Cu3NiPt2 in Cm / GGA-PBEsol / shortest Ni nearest-neighbour distance 2.529 Å / distance from Ni to its farthest first-shell neighbor 2.778 Å
La4B2N5 in C2/m, -0.8% strain applied along the [100] axis / CHGNet 0.3.0 (machine-learned potential) / strain energy 0.207 meV per atom / uniaxial stress (tension positive) -0.546 GPa
tetragonal perovskite VPbO3, biaxial ε_∥ = +0.75%, (001) plane / CHGNet 0.3.0 (machine-learned potential) (remark: doubtful: it relaxed to a cell whose proportions differ from the given one's by over 8%) / strain energy 0.690 meV per atom / average in-plane normal stress (+ tensile, − compressive) 1.049 GPa
W2VCN2 in Cm / GGA-PBEsol / a-axis length 7.394 Å / lattice constant b 2.841 Å / cell parameter along the c axis 5.622 Å / density 13.20 g cm⁻³ / ⟨d_NN⟩ 2.116 Å / conventional unit-cell parameter β 102.3 °
A15 niobium-germanium / GGA-PBE (remark: doubtful: it includes the strain energy of another functional's geometry) / formation enthalpy -0.26 eV atom⁻¹
KInBrI in R3m, at 1.5 GPa / HSE06 / calculated E_gap 3.19 eV
FeCoSeTe, sheet / revPBE (remark: doubtful) / calculated E_gap 0.00 eV
MoReSn2S8 in P3m1, +3% biaxial strain in the (0001) plane / PBE+D3(BJ) / calculated E_gap 0.00 eV